DFT results

r2SCAN+rVV10 gives zinc blende Al0.67Sc0.33N with Gd on 12.5% of the cation sites (stress-free, one quasi-random Al26Sc16Gd6N48 cell) (remark: not checked against measurements) a ΔE relative to wurtzite of 141.7 meV per formula unit. r2SCAN+rVV10 predicts that zb-Al0.75Sc0.25N:Gd with Gd on 8.33% of cation sites (fully relaxed Al32Sc12Gd4N48 supercell, one special quasi-random structure) (remark: not checked against measurements) has a ΔE relative to wurtzite of 114.4 meV per formula unit. r2SCAN+rVV10 gives zinc blende AlN with Y on 16.7% of the cation sites (stress-free, one quasi-random Al40Y8N48 cell) (remark: not checked against measurements) a ΔE relative to wurtzite of -14.0 meV per formula unit. r2SCAN predicts that sphalerite-structure AlN:(Zn,Si) with 25 at.% Zn and 25 at.% Si relative to all cations (fully relaxed Al24Zn12Si12N48 supercell, one special quasi-random structure) (remark: not checked against measurements) has a ΔE relative to wurtzite of 14.1 meV per formula unit. LDA predicts that Ca+Ti co-substituted rocksalt AlN (cation-site fractions: 12.5% Ca, 12.5% Ti) (fully relaxed Al36Ca6Ti6N48 supercell, one special quasi-random structure) (remark: the same calculation in r2SCAN+rVV10 missed its lab check) has a ΔE relative to wurtzite of 136.5 meV per formula unit. r2SCAN+rVV10 predicts that cubic (zinc blende) Al0.83Sc0.17N with compensating V_cation and V_N at 2.08% and 2.08% of their respective sublattices (fully relaxed Al39Sc8N47 supercell, one special quasi-random structure) (remark: not checked against measurements) has a ΔE relative to wurtzite of 90.8 meV per formula unit. r2SCAN+rVV10 predicts that Zn/O co-doped Al0.75Sc0.25N (4.17% Zn on metal sites, 4.17% O on anion sites) constrained to the flat-layered hexagonal geometry (fully relaxed Al34Sc12Zn2N46O2 supercell, one special quasi-random structure) (remark: not checked against measurements) has a ΔE relative to wurtzite of 130.2 meV per formula unit. HSE06 on r2SCAN+rVV10 geometries gives zb-AlN:Sc with Sc on 50% of cation sites (fully relaxed Al24Sc24N48 supercell, one special quasi-random structure) (remark: not checked against measurements) a ΔE relative to wurtzite of 34.2 meV per formula unit.